With r2SCAN+U, we obtain for 21R hexagonal perovskite Mn5Ca2Ba7O20 an energy above the hull (EAH) of 0.0 meV/atom and a mass per unit volume of 5.40 g cm⁻³.
With r2SCAN, we obtain for IrPtCaO6 (#163) an energy above the hull (EAH) of 11 meV/atom, a cohesion energy of 4.86 eV/atom, a mass per unit volume of 7.48 g cm⁻³ and an E_form (SOC) of -1.337 eV/atom.
With r2SCAN, we obtain for AgNa5Ge2S7 (#15) a constant-volume specific heat (Cv, 298 K) of 0.582 J g⁻¹ K⁻¹.
With r2SCAN, we obtain for Sc6Al2O (Fm-3m) an rms vibrational amplitude of scandium along a single axis at T = 0 K of 0.049 Å, an rms vibrational amplitude of aluminum along a single axis at T = 0 K of 0.054 Å and an rms vibrational amplitude of oxygen along a single axis at T = 0 K of 0.057 Å.
With r2SCAN, we obtain for NiAs-type CrSb (#194) a frequency of the most intense Raman mode of 132 cm⁻¹.
With r2SCAN, we obtain for Sc2CO (#166) an rms vibrational amplitude of scandium along a single axis at T = 0 K of 0.040 Å, an rms vibrational amplitude of carbon along a single axis at T = 0 K of 0.053 Å and an rms vibrational amplitude of oxygen along a single axis at T = 0 K of 0.057 Å.
With r2SCAN, we obtain for WCuO4 (#2) (temp. 300 K) a κ_lat of 5.5 W/mK, a κ_lat without phonon-isotope scattering of 5.5 W/mK, a lattice contribution to the thermal conductivity with 100 nm grains of 3.5 W/mK, a thermal diffusivity α (lattice only) of 2.5 mm²/s, a volumetric heat capacity at constant volume of 2.17 MJ/(m³ K) and a mode-heat-capacity-weighted average anharmonic linewidth as a percentage of frequency of 2.1.
With r2SCAN+U, we obtain for clinopyroxene NaGe2VO6 a ΔEf of -2.14 eV/atom.
Calculations on MgSe2O5 (#60) (temp. 300 K) with r2SCAN yield a median mean free path Λ of thermal energy carriers of 28 nm, a median speed of heat-carrying phonons of 2.5 km s⁻¹ and a median lifetime of heat-carrying phonons of 10 ps.
Calculations on In3AlN4 (Cm) with r2SCAN yield a temperature coefficient of the valence band edge at 300 K (fixed lattice) of 0.15 meV/K, a ZPR_v at fixed lattice constants of 80 meV and a fixed-lattice ΔE_VBM(300 K) of 108 meV.
Calculations on RhAs2 (#14) with r2SCAN + SOC (remark: The undoped crystal's own electrons and holes change the coefficient by 10 μV/K or more up to 10¹⁹ per cm³ at 600 K and up to 10²⁰ at 900 K, and the second set's often at heavier doping and lower temperature too. Those values hang on the gap, and on giving electrons and holes the same relaxation time. r2SCAN usually makes a gap too narrow. HSE06 gives these bands a gap of 0.68 eV) yield an intrinsic electrical conductivity divided by the relaxation time at 300 K of 0.00098 ×10¹⁸ per Ω m s, an intrinsic electrical conductivity divided by the relaxation time at 600 K of 0.20 ×10¹⁸ per Ω m s and an intrinsic electrical conductivity divided by the relaxation time at 900 K of 1.7 ×10¹⁸ per Ω m s.
With r2SCAN, we obtain for CuZrGeAs (#129) a vibrational free energy at 50 K of 30 meV/atom, a vibrational free energy at 100 K of 27 meV/atom, a vibrational free energy at 200 K of 10 meV/atom, a vibrational free energy at 298 K of -19 meV/atom, a vibrational free energy at 600 K of -150 meV/atom and a vibrational free energy at 1000 K of -384 meV/atom.